DFT results

## Sc₄Pd₃Pt (Im3̄m), wavelength: 633, thickness: 10
PBEsol results
yellowness b*: 24
chroma C*: 26
share of sunlight that a flat surface absorbs: 39 %
transmittance of daylight through a film 10 nm thick: 57 %
width of the hyperbolic range of photon energy: 0.00 eV
contrast of the reflectance between polarisations at 633 nm: 0 points

## dolomite CaMg(CO3)2 (R-3)
DD-r2SCANH results
excess of the least direct gap over the band gap by DD-r2SCANH: 0.53 eV

## AgAlI₄ (I4̄)
r²SCAN results
electronic permittivity: 3.96

## CaCoSi₂O₆ (C2/c)
r2SCAN+U results
density: 3.75 g/cm³
energy above competing phases: -9 meV/atom

## Ru₂Al₃ (I4/mmm)
r²SCAN results
density: 6.95 g/cm³
energy above competing phases: -20 meV/atom
cohesive energy: 5.44 eV/atom
states at Fermi level: 0.23 per eV per atom

## SiBr₂ (Cmcm)
r2SCAN+D4 results
density: 3.10 g/cm³

## LuIn2 (Cmmm)
r²SCAN results
net magnetic moment: 0.0 μB/atom

## KPb₂Br₅ (I4/mcm)
r2SCAN+rVV10 results
highest vibration at Γ, without the longitudinal shift: 148 cm⁻¹
frequency of the strongest Raman line: 137 cm⁻¹
scattering efficiency of the strongest Raman line above 50 cm⁻¹: 902.8 10⁻⁹ per cm and steradian
scattering efficiency of all the Raman lines above 50 cm⁻¹, longitudinal ones aside: 1952.5 10⁻⁹ per cm and steradian
share of the strongest Raman line in the area of all above 50 cm⁻¹, longitudinal ones aside: 46 %

## Au₃Tl₃As₂ (R3̄m)
r2SCAN+rVV10 results
volume: 25 Å³/atom

## Lu₃Pd₂CuAl₃ (P6̄2m)
r²SCAN results
density: 8.80 g/cm³
energy above competing phases: -1 meV/atom
cohesive energy: 4.76 eV/atom
states at Fermi level: 0.44 per eV per atom

## La₄Ac₂B₂N₇ (C2/m)
a sum over the Fermi surface (r2SCAN on LDA's structure, without spin-orbit coupling) results
mean plasma frequency: 1.42 eV
lowest plasma frequency of any direction: 0.48 eV
highest plasma frequency of any direction: 2.28 eV
root-mean-square Fermi velocity: 4.18 10⁵ m/s
resistivity times mean free path: 104.1 10⁻¹⁶ Ω m²
resistivity times mean free path, along the best axis: 41.7 10⁻¹⁶ Ω m²

## RbGeF3 (Amm2)
r²SCAN results
volume: 19 Å³/atom

## Bi2TeI (R-3m)
rev-vdW-DF2 results
volume: 38 Å³/atom

## BaZnSiO₄ (I4̄)
r²SCAN results
volume: 15 Å³/atom

## LaSn₂ (Cmmm)
r²SCAN results
formation energy: -0.7 eV/atom

## RbIBr₂ (Pnma)
r2SCAN+rVV10 results
volume: 36 Å³/atom

## LiTi₂Al₅ (P4/mmm)
r²SCAN results
energy above competing phases: 29 meV/atom

## BaCrS₃ (P6₃/mmc)
time-dependent r2SCAN results
main peak of electron energy loss by TDDFT: 23.8 eV

## K₃Lu(AsO₄)₂ (P3̄m1)
r²SCAN results
formation energy: -2.2 eV/atom

## PdAg2 (I4/mmm)
anisotropic Eliashberg theory in r2SCAN results
superconducting temperature by anisotropic Eliashberg theory in r2SCAN: 0.0 K

## Ir3Pd3Pt4H2 (P-4m2)
PBEsol results
formation energy: 0.0 eV/atom

## KBaI₃ (R3c)
self-consistent phonons (a learned potential corrected by PBEsol, on DFT's structure as the potential relaxed it when warm) results
volume at 300 K by SCPH in a potential corrected to PBEsol: 51.48 Å³ per atom
anharmonicity σ at 300 K by SCPH as relaxed by a learned potential corrected to PBEsol: 0.43

## Sc₃Sb₂S (P3̄m1)
r²SCAN results
volume: 23 Å³/atom

## Sr(OH)₂ (P3̄m1)
r2SCAN+rVV10 results
net magnetic moment: 0.0 μB/atom